Simulation summary

crystal & symmetry & case & method & remark & result \\
\hline
Sc4SiAsS2 & P2/m & Zn substituting for Si, 1 in 4 & TM & - & density of states within about 0.4 eV of the Fermi level 0.352 states/eV per atom \\
Ir3RhY2 & #166 & Au_Rh center, substitution level 1/4 & SCAN & - & density of states within about 0.4 eV of the Fermi level 0.705 states/eV per atom \\
MoTa & #12 & (100) face, film 7.9 angstroms in thickness & DFT (r2SCAN) & - & work function 3.89 eV \\
AlAu2Zr3 & #227 & Li_Au center, substitution level 1/8 & r2SCAN+D3(BJ) & doubtful & substitution energy 1.17 eV \\